At the r²SCAN+U and HSE06 level, SrCaCr(PO4)2 (P-1) shows a static dielectric constant κ of 8.4. According to r2SCAN, CaZn2F6 (P-31m) has a static dielectric constant κ of 7.1. According to r2SCAN, LuCuO2 (R-3m) has a static dielectric constant κ of 10.5. According to r2SCAN, Cu2MgO4 (I4_1/amd) has a static dielectric constant κ of 9.2. According to r2SCAN, KYP4O12 (P2_1) has a static dielectric constant κ of 6.8. According to r2SCAN, Mg4B6O13 (I-43m) has a static dielectric constant κ of 6.8. According to r2SCAN, V4Co5As5 (I-4) has a static dielectric constant κ of 33.5. According to r²SCAN+U and HSE06, K2CrOF5 (Cmcm) has a static dielectric constant κ of 5.7. According to r²SCAN and HSE06, CuSO4·H2O (P-1) has a static dielectric constant κ of 6.0. In the lab, CuSO4·H2O (P-1) shows a static permittivity of 7. At the r2SCAN level, Cu2ZnIn2S5 (Cm) shows a static dielectric constant κ of 11.2. According to r²SCAN+U+rVV10 and HSE06, KFeH4P4O14 (P-1) has a static dielectric constant κ of 6.0. According to r²SCAN and r²SCAN+rVV10, NaBaP (P-62m) has a static dielectric constant κ of 17.5. At the r²SCAN and r²SCAN+rVV10 level, CsDyZnSe3 (Cmcm) shows a static dielectric constant κ of 10.5. At the r²SCAN and HSE06 level, Ba2CuWO6 (I4/mmm) shows a static dielectric constant κ of 23.0. At the r²SCAN and HSE06 level, BaCu(SeO4)2 (P-1) shows a static dielectric constant κ of 8.6. According to r²SCAN+rVV10 and HSE06, KCeS2 (R-3m) has a static dielectric constant κ of 10.8. According to r²SCAN and r²SCAN+rVV10, KSmS2 (R-3m) has a static dielectric constant κ of 11.7. At the r2SCAN level, K2Zr3OF12 (R-3m) shows a static dielectric constant κ of 9.8. According to r²SCAN and r²SCAN+rVV10, SrAg2Se2 (P-3m1) has a static dielectric constant κ of 13.2. At the r2SCAN level, Sr2CeO4 (Pbam) shows a static dielectric constant κ of 15.2. At the r2SCAN level, Ba2Mg3H10 (C2/m) shows a static dielectric constant κ of 13.5. According to r²SCAN+U and HSE06, MnIn2HfO6 (R3) has a static dielectric constant κ of 14.5. At the r²SCAN and r²SCAN+rVV10 level, Tl2CdSnTe4 (I-42m) shows a static dielectric constant κ of 28.3. According to r2SCAN, Cu3NbTeSe3 (R3m) has a static dielectric constant κ of 7.7.